DFT results

molybdenum thermal ALD on the Mo(110) surface by alternating MoF5 and H2 pulses, doses: 10 Pa for 2 s then 100 Pa for 10 s, with 5 s purges / a mean-field microkinetic model on rev-vdW-DF2 (worse than guessing on published processes) (remark: this model missed its lab check; by-products leave only because the model's crowding weakens their binding; self-limited growth) / net growth per cycle of molybdenum at a deposition temperature of 300 °C: 0.99 atoms/nm² / net growth per cycle of molybdenum at a deposition temperature of 400 °C: 2.8 atoms/nm²